{"formula": "Si-O bond-breaking step in the wet etch of Si(CH₃)₂(OH)-OSiH₃ (low-k organosilicate glass cluster model) by aqueous F⁻ with NH₄⁺", "case": "3 further explicit waters, etchant at 1 mol/L, its parts already together, associative path", "xc": "PBE0-D3(BJ)/SMD//B3LYP-D4", "remark": "this method missed its lab check", "Gibbs energy barrier at 25 °C (largest rise from the reactants or any minimum reached first) [kJ/mol]": 75.7, "log10 of the Eyring rate per bond in s⁻¹ (25 °C, 1 mol/L of preassociated etchant)": -0.5}
{"formula": "Si–Si bond scission by NH₂O⁻ in water for the silicon model cluster SiH₂F–SiH₃", "case": "3 further explicit waters, etchant at 1 mol/L, associative path", "xc": "ωB97M-V/C-PCM//B3LYP-D4", "remark": "this method missed its lab check; rough, as its top isn't a saddle", "Gibbs energy barrier at 25 °C (largest rise from the reactants or any minimum reached first, even off the path) [kJ/mol]": 78.0, "log10 of the Eyring rate per bond in s⁻¹ (25 °C, 1 mol/L of etchant)": -0.9}
{"formula": "wet-chemical oxidation of SiGeSn by aqueous H₂O₂ as modeled at the Si-Si bond of the Si(SiH₃)(SnH₃)(OH)-SiH₃ cluster", "case": "3 further explicit waters, etchant at 1 mol/L, multistep oxidation", "xc": "ωB97M-V/C-PCM//B3LYP-D4", "remark": "this method missed its lab check", "Gibbs energy barrier at 25 °C (largest rise from the reactants or any minimum reached first) [kJ/mol]": 114.2, "log10 of the Eyring rate per bond in s⁻¹ (25 °C, 1 mol/L of etchant)": -7.2}
{"formula": "aqueous cleavage of the Si-O bond of Si(CH=CH2)(CH3)2-OSiH3 (a cluster model of a silylated oxide or low-k film) by HF with H3O⁺", "case": "3 further explicit waters, etchant at 1 mol/L, its parts already together, direct path with no adduct", "xc": "PBE0-D3(BJ)/SMD//B3LYP-D4", "remark": "this method missed its lab check", "Gibbs energy barrier at 25 °C (largest rise from the reactants or any minimum reached first) [kJ/mol]": 84.4, "log10 of the Eyring rate per bond in s⁻¹ (25 °C, 1 mol/L of preassociated etchant)": -2.0}